Gd5Ga3 [P4/ncc] | r2SCAN | largest magnetic moment from the spin density integrated over an atomic sphere: 7.33 Bohr magnetons | average spin splitting within 1 eV below the valence band maximum: 0.017 eV | mean spin splitting ⟨ΔE_s⟩ of the empty bands (lowest 1 eV): 0.019 eV | max. current spin polarization P_max: 0.0 % | energy of the most stable non-altermagnetic spin configuration with respect to the most stable altermagnetic one: 7.1 meV per magnetic atom
LaCoB3O7 [Cmme] | r2SCAN+U | largest magnetic moment from the spin density integrated over an atomic sphere: 2.56 Bohr magnetons | energy of the most stable non-altermagnetic spin configuration with respect to the most stable altermagnetic one: -0.9 meV per magnetic atom
CoIrPt2 [R3m] | r2SCAN | largest magnetic moment from the spin density integrated over an atomic sphere: 2.18 Bohr magnetons
Ti12ZnAl3 [P4/mmm] | r2SCAN | largest magnetic moment from the spin density integrated over an atomic sphere: 0.56 Bohr magnetons | energy of the most stable non-altermagnetic spin configuration with respect to the most stable altermagnetic one: -6.7 meV per magnetic atom
CuSO3 [C2/m] | r2SCAN+rVV10 | largest magnetic moment from the spin density integrated over an atomic sphere: 0.61 Bohr magnetons | energy of the most stable non-altermagnetic spin configuration with respect to the most stable altermagnetic one: -15 meV per magnetic atom
Np2Pd2In [P4/mbm] | r2SCAN | largest magnetic moment from the spin density integrated over an atomic sphere: 3.67 Bohr magnetons | energy of the most stable non-altermagnetic spin configuration with respect to the most stable altermagnetic one: -175 meV per magnetic atom
Ca2TaVO6 [P-1] | r2SCAN+U | largest magnetic moment from the spin density integrated over an atomic sphere: 1.49 Bohr magnetons
K3AgMg2F9 [C2/m] | r2SCAN | largest magnetic moment from the spin density integrated over an atomic sphere: 0.59 Bohr magnetons
LaYCo2 [Pmc21] | r2SCAN | largest magnetic moment from the spin density integrated over an atomic sphere: 1.56 Bohr magnetons | average spin splitting within 1 eV below the valence band maximum: 0.045 eV | mean spin splitting ⟨ΔE_s⟩ of the empty bands (lowest 1 eV): 0.035 eV | max. current spin polarization P_max: 21 % | energy of the most stable non-altermagnetic spin configuration with respect to the most stable altermagnetic one: 6.9 meV per magnetic atom
LaCoRu2B2 [Cmmm] | r2SCAN | largest magnetic moment from the spin density integrated over an atomic sphere: 0.71 Bohr magnetons
Ba2Fe4AsP3 [Amm2] | r2SCAN | largest magnetic moment from the spin density integrated over an atomic sphere: 2.66 Bohr magnetons | average spin splitting within 1 eV below the valence band maximum: 0.028 eV | mean spin splitting ⟨ΔE_s⟩ of the empty bands (lowest 1 eV): 0.011 eV
3R-lithium titanium disulfide [R-3m] | r2SCAN | largest magnetic moment from the spin density integrated over an atomic sphere: 0.76 Bohr magnetons